DFT results

Cr(001)/P4mm-BaTiO₃(001)/Cr(001) junction in short circuit, 17 cation planes thick, ending in BaO, bcc Cr strained to fit the film, started as one domain, polarity named as it started by r²SCAN+rVV10 (remark: the same calculation in HSE06 missed its lab check; the film split into two opposed domains, so its polarization and field are only means; carriers spilled into the film in r2SCAN+rVV10, so barriers and fields reflect a pinned band edge, not the interface; rough, as the potential in the film isn't linear) => electron barrier (interface that the polarization points away from) -0.46 eV, electron barrier (interface that the polarization points toward) -0.47 eV, hole barrier (interface that the polarization points away from) 2.61 eV, hole barrier (interface that the polarization points toward) 2.62 eV
ferroelectric orthorhombic (Pca2_1) Hf₀.₅Zr₀.₅O₂(001) sandwiched between short-circuited Cu(001) electrodes, t_FE = 8 cation layers, ordered alloy, Cu (FCC) strained to match the FE, single domain, abrupt metal/FE interfaces, P = 0 for cubic fluorite by r²SCAN+rVV10 (remark: the same calculation in HSE06 missed its lab check) => electron barrier (interface that the polarization points away from) 1.76 eV, electron barrier (interface that the polarization points toward) 2.12 eV, hole barrier (interface that the polarization points away from) 2.84 eV, hole barrier (interface that the polarization points toward) 2.48 eV
Pt(001)/P4mm-BaTiO₃(001)/Pt(001) junction in short circuit, 17 cation planes, BaO termination, platinum (fcc) strained to fit the film, abrupt single-domain model, calcium replacing every outermost cation at the top interface, polarization pointing away from the top by PBEsol on r²SCAN+rVV10 geometries (remark: the same calculation in HSE06 missed its lab check) => electron barrier (interface that the polarization points away from) 0.76 eV, electron barrier (interface that the polarization points toward) 0.94 eV, hole barrier (interface that the polarization points away from) 1.07 eV, hole barrier (interface that the polarization points toward) 0.89 eV
Ni(001)/P4mm-PbZr₀.₅Ti₀.₅O₃(001)/Ni(001) junction in short circuit, d = 17 cation planes, PbO termination, ordered cation distribution, fcc Ni strained onto the film lattice, single-domain state by RPBE on r²SCAN+rVV10 geometries (remark: the same calculation in HSE06 missed its lab check; an interface reacted) => electron barrier (interface that the polarization points away from) 1.09 eV, electron barrier (interface that the polarization points toward) 0.92 eV, hole barrier (interface that the polarization points away from) 1.39 eV, hole barrier (interface that the polarization points toward) 1.56 eV
(0001)-oriented wurtzite Al₀.₆₇Sc₀.₃₃N between shorted (111)-oriented platinum electrodes, t = 8 cation planes, chain-ordered alloy with zigzag chains of the less abundant cation, fcc Pt lattice-matched to the film by strain, abrupt single-domain model, 1 ML Ti replacing the outermost electrode plane at the top interface, P away from the top interface by RPBE on r²SCAN+rVV10 geometries (remark: the same calculation in HSE06 missed its lab check; an electrode reconstructed) => electron barrier (interface that the polarization points away from) 0.49 eV, electron barrier (interface that the polarization points toward) 2.05 eV, hole barrier (interface that the polarization points away from) 2.59 eV, hole barrier (interface that the polarization points toward) 1.02 eV
ferroelectric orthorhombic (Pca2_1) Hf₀.₅Zr₀.₅O₂(111) sandwiched between short-circuited Pt(111) electrodes, 6 cation planes thick, ordered alloy, fcc Pt strained to fit the film, abrupt single-domain model, polarization counted from cubic fluorite, with Si in place of all the outermost cations at its top interface, polarized toward the top interface by r²SCAN+rVV10 (remark: the same calculation in HSE06 missed its lab check; an electrode reconstructed; rough, as the potential in the film isn't linear) => electron barrier (interface that the polarization points away from) 2.22 eV, electron barrier (interface that the polarization points toward) 1.83 eV, hole barrier (interface that the polarization points away from) 2.31 eV, hole barrier (interface that the polarization points toward) 2.71 eV
shorted metal-ferroelectric-metal structure of Pca2_1 HfO₂(001) with N-terminated TiN(111) as top and bottom electrodes, 8-cation-layer film, NaCl-type TiN coherently strained to it, single domain, atomically abrupt interfaces, cubic fluorite as the polarization reference by RPBE on r²SCAN+rVV10 geometries (remark: the same calculation in HSE06 missed its lab check; an electrode reconstructed) => electron barrier (interface that the polarization points away from) 2.70 eV, electron barrier (interface that the polarization points toward) 4.53 eV, hole barrier (interface that the polarization points away from) 1.97 eV, hole barrier (interface that the polarization points toward) 0.14 eV